{"formula": "GaMe3 adsorbed on Si(110), with one H on each top Si atom", "case": "0.80 intact molecules per nm²", "xc": "r²SCAN+rVV10", "minimum non-bonding separation of adsorbate Ga from surface H [Å]": 2.29}